DFT results

MgNd2Cu2 (space group P4/mbm, tetragonal), -2.4% (001) biaxial strain by MACE-MPA-0 (machine-learned potential) → total energy per atom referenced to zero strain 4.157 meV atom⁻¹, avg. in-plane stress (+ = tension) -1.073 GPa
w-BAs, -1.2% (0001) biaxial strain by r2SCAN → total energy per atom referenced to zero strain 5.214 meV atom⁻¹, avg. in-plane stress (+ = tension) -5.080 GPa
HfCoNi2Si4 (space group Pm, monoclinic), -0.8% strain applied along the [100] axis by SevenNet-l3i5 (machine-learned potential) → total energy per atom referenced to zero strain 0.515 meV atom⁻¹, uniaxial stress (tension positive) -1.500 GPa
Ga3AlP3As (space group R3m, rhombohedral), +3% biaxial strain parallel to (0001), zero out-of-plane strain by PBEsol → total energy per atom referenced to zero strain 21.39 meV atom⁻¹, avg. in-plane stress (+ = tension) 5.259 GPa
Ga3AlO6 (space group Cm, monoclinic), uniaxial ε_[010] = +2%, ε⊥ = 0 by PET-OMat-S+D3(BJ) (machine-learned potential) → total energy per atom referenced to zero strain 4.233 meV atom⁻¹, uniaxial stress (tension positive) 6.431 GPa
Ba2TiSnO6 (space group Amm2), -2% uniaxial strain along [001] by SevenNet-l3i5+D3(BJ) (machine-learned potential) → total energy per atom referenced to zero strain 3.452 meV atom⁻¹, uniaxial stress (tension positive) -4.087 GPa
BaSrTi2O6 (space group R3m), -2.4% biaxial strain in the (0001) plane, other dimensions held by MACE-MPA-0 (machine-learned potential) → total energy per atom referenced to zero strain 16.84 meV atom⁻¹, avg. in-plane stress (+ = tension) -9.279 GPa
Sr2MgGe2O7 melilite, uniaxial ε_[001] = +1%, ε⊥ = 0 by PET-MAD-S 1.6 (machine-learned potential) → total energy per atom referenced to zero strain 0.621 meV atom⁻¹, uniaxial stress (tension positive) 1.351 GPa
SmPtSi3 (space group I4mm, tetragonal), -1.5% (001) biaxial strain by SevenNet-l3i5 (machine-learned potential) → total energy per atom referenced to zero strain 3.039 meV atom⁻¹, avg. in-plane stress (+ = tension) -1.838 GPa
spinel ZnGa2O4, +1.2% strain applied along the [111] axis by LDA → total energy per atom referenced to zero strain 1.317 meV atom⁻¹, uniaxial stress (tension positive) 3.474 GPa
Ti8C5 (space group R-3m, rhombohedral), +3% (0001) biaxial strain by PET-MAD-S 1.6 (machine-learned potential) → total energy per atom referenced to zero strain 26.32 meV atom⁻¹, avg. in-plane stress (+ = tension) 11.15 GPa
Ni2In3 (space group P-3m1), -2% biaxial strain in the (0001) plane by PBE (remark: doubtful) → total energy per atom referenced to zero strain 8.957 meV atom⁻¹
Ti3Ta2Al11 (space group P4mm), +3.6% uniaxial strain along [100] by EAM (force field) → total energy per atom referenced to zero strain -1.688 meV atom⁻¹, uniaxial stress (tension positive) -1.173 GPa
W2MoSi6 (space group C222, orthorhombic), +1% biaxial strain parallel to (001), zero out-of-plane strain by PET-OMAD-S+D3(BJ) (machine-learned potential) → total energy per atom referenced to zero strain 4.157 meV atom⁻¹, avg. in-plane stress (+ = tension) 5.009 GPa
BaCa2PbO (space group P4/mmm, tetragonal), -0.5% (100) biaxial strain by SevenNet-0 (machine-learned potential) → total energy per atom referenced to zero strain 0.249 meV atom⁻¹, avg. in-plane stress (+ = tension) -0.291 GPa
rutile TiO2 (space group P42/mnm, tetragonal), +1.5% biaxial strain parallel to (001), zero out-of-plane strain by GFN1-xTB (tight binding) → total energy per atom referenced to zero strain 3.642 meV atom⁻¹, avg. in-plane stress (+ = tension) 4.010 GPa
MgHgS2 (space group R3m, rhombohedral), +3% (0001) biaxial strain by PBEsol → total energy per atom referenced to zero strain 13.19 meV atom⁻¹, avg. in-plane stress (+ = tension) 2.947 GPa
WMoO6 (space group P4cc, tetragonal), -0.5% (100) biaxial strain by CHGNet 0.3.0 (machine-learned potential) (remark: doubtful) → total energy per atom referenced to zero strain 0.465 meV atom⁻¹, avg. in-plane stress (+ = tension) -1.052 GPa
Hf2MoN3 (space group P-3m1, trigonal), +2.4% (0001) biaxial strain by PET-OMAD-S (machine-learned potential) → total energy per atom referenced to zero strain 18.78 meV atom⁻¹, avg. in-plane stress (+ = tension) 10.90 GPa
w-BN, -2.25% (0001) biaxial strain by GFN1-xTB (tight binding) → total energy per atom referenced to zero strain 20.97 meV atom⁻¹, avg. in-plane stress (+ = tension) -26.49 GPa
double perovskite Ba2ScNbO6, +1.6% (001) biaxial strain by LDA → total energy per atom referenced to zero strain 7.446 meV atom⁻¹, avg. in-plane stress (+ = tension) 5.380 GPa
wurtzite CdSe (space group P63mc, hexagonal), uniaxial ε_[0001] = +1%, ε⊥ = 0 by LDA → total energy per atom referenced to zero strain 0.636 meV atom⁻¹, uniaxial stress (tension positive) 0.916 GPa
t-HfO2, +1% strain applied along the [001] axis by PET-OMat-S (machine-learned potential) → total energy per atom referenced to zero strain 0.916 meV atom⁻¹, uniaxial stress (tension positive) 2.512 GPa
rutile-type NiF2, +2% (001) biaxial strain by LDA (remark: doubtful) → total energy per atom referenced to zero strain 3.475 meV atom⁻¹, avg. in-plane stress (+ = tension) 2.743 GPa